crystal  space group  case  functional  result  measured
Mg3HfB4  #187  -  DFT (PBEsol)  density 4.80 g/cm³; states at Fermi level 0.20 per eV per atom  -
Mo3S6I2  #189  -  r²SCAN+D4  density 3.91 g/cm³; energy above competing phases 43 meV/atom  -
SrCaZnF6  #63  -  r2SCAN meta-GGA  density 4.03 g/cm³; energy above competing phases 48 meV/atom; cohesive energy 4.82 eV/atom  -
Rb2RaH4  I-42d  -  r²SCAN+rVV10  density 4.34 g/cm³; energy above competing phases 16 meV/atom; cohesive energy 2.19 eV/atom  -
Ga5Al(BO3)6  #147  -  r2SCAN meta-GGA  density 4.77 g/cm³; energy above competing phases 1 meV/atom; cohesive energy 5.98 eV/atom  -
LiAgO2  #12  -  r²SCAN+rVV10  density 5.75 g/cm³; energy above competing phases 35 meV/atom; cohesive energy 3.51 eV/atom  -
ZrTi4C5  #87  -  r2SCAN meta-GGA  density 5.28 g/cm³; energy above competing phases 58 meV/atom; cohesive energy 7.18 eV/atom; states at Fermi level 0.13 per eV per atom  -
ThRhGe  #62  -  r2SCAN meta-GGA  density 11.09 g/cm³; energy above competing phases 44 meV/atom; cohesive energy 6.04 eV/atom; states at Fermi level 0.64 per eV per atom  -
Sr4Zn3F14  P-62m  -  r2SCAN meta-GGA  density 4.79 g/cm³; energy above competing phases 6 meV/atom; cohesive energy 4.67 eV/atom  -
Ba4ScRh5  #65  -  r2SCAN meta-GGA  density 6.57 g/cm³; energy above competing phases 131 meV/atom; cohesive energy 4.20 eV/atom; states at Fermi level 0.58 per eV per atom  -
boron(III) chloride  #176  -  r2SCAN meta-GGA  density 1.75 g/cm³; energy above competing phases -427 meV/atom; cohesive energy 3.64 eV/atom  BCl3 (hexagonal, P63): density = 1.8 g/cm³ (calculated from unit cell)
CsPt2B2  #139  -  r²SCAN+rVV10  density 9.04 g/cm³; energy above competing phases 78 meV/atom; cohesive energy 5.21 eV/atom; states at Fermi level 0.27 per eV per atom  -
strontium trisulfide  #113  -  r²SCAN+rVV10  density 3.46 g/cm³; energy above competing phases 12 meV/atom; cohesive energy 4.03 eV/atom  -
DyPaO4  P4/mmm  -  r2SCAN meta-GGA  density 9.86 g/cm³  -
Zn4S3  #215  -  r2SCAN meta-GGA  density 4.47 g/cm³; energy above competing phases 277 meV/atom; cohesive energy 2.67 eV/atom  -
Ca2Zr5N8  #12  -  r2SCAN meta-GGA  density 5.35 g/cm³; energy above competing phases 135 meV/atom; cohesive energy 6.38 eV/atom  -
PdBi2  #164  -  r2SCAN meta-GGA  density 10.53 g/cm³; energy above competing phases 71 meV/atom; cohesive energy 3.03 eV/atom; states at Fermi level 0.53 per eV per atom  PdBi2 (froodite, C2/m): density = 11.5 g/cm³ (synthetic, measured)
CaZr(BO3)2  R-3  -  r2SCAN meta-GGA  density 3.64 g/cm³; energy above competing phases 9 meV/atom; cohesive energy 6.89 eV/atom  -
Zr2MoRh  #225  -  r²SCAN+rVV10  density 8.95 g/cm³; energy above competing phases 34 meV/atom; cohesive energy 6.39 eV/atom; states at Fermi level 0.75 per eV per atom  -
LaIr2Sn2  P4/nmm  -  r2SCAN meta-GGA  density 11.53 g/cm³; energy above competing phases -24 meV/atom; cohesive energy 5.62 eV/atom; states at Fermi level 0.53 per eV per atom  -
delafossite CuRhO2  R-3m  -  r2SCAN meta-GGA  density 7.04 g/cm³; energy above competing phases -36 meV/atom; cohesive energy 4.56 eV/atom  -
Nb2CSe2  #166  -  r²SCAN+rVV10  density 6.86 g/cm³; cohesive energy 6.22 eV/atom; states at Fermi level 0.149 per eV per atom  -
Al4Hf3S12  #12  -  r²SCAN+rVV10  density 3.99 g/cm³; energy above competing phases 41 meV/atom; cohesive energy 5.26 eV/atom  -
Hf2CuSi6  Cmmm  -  r2SCAN meta-GGA  density 6.96 g/cm³; energy above competing phases 156 meV/atom; cohesive energy 5.21 eV/atom; states at Fermi level 0.46 per eV per atom  -
YBiO2Cl2  P4/nmm  -  r²SCAN+D4  density 6.26 g/cm³; energy above competing phases 17 meV/atom  -
BaZrTeO6  P312  -  r2SCAN meta-GGA  density 5.15 g/cm³; energy above competing phases 14 meV/atom; cohesive energy 5.54 eV/atom  -
CaSm2CF4  #166  -  r2SCAN meta-GGA  density 5.92 g/cm³; energy above competing phases 4 meV/atom  -
ScVSi  #129  -  r2SCAN meta-GGA  density 4.14 g/cm³; cohesive energy 5.14 eV/atom; states at Fermi level 0.499 per eV per atom  -
BaPt3  #166  -  r2SCAN meta-GGA  density 12.18 g/cm³; energy above competing phases 0 meV/atom; cohesive energy 5.48 eV/atom; states at Fermi level 0.53 per eV per atom  -
CsZr2AsTe2  #164  -  r2SCAN meta-GGA  density 6.10 g/cm³; energy above competing phases 26 meV/atom; cohesive energy 4.48 eV/atom; states at Fermi level 0.31 per eV per atom  -
Y5IrPt2As2  #63  non-spin-polarized  r²SCAN+rVV10  density 8.54 g/cm³; cohesive energy 6.13 eV/atom; states at Fermi level 0.383 per eV per atom  -
ThCu2  P6/mmm  -  DFT (PBE)  density 10.19 g/cm³; energy above competing phases -57 meV/atom; cohesive energy 4.66 eV/atom; states at Fermi level 0.71 per eV per atom  -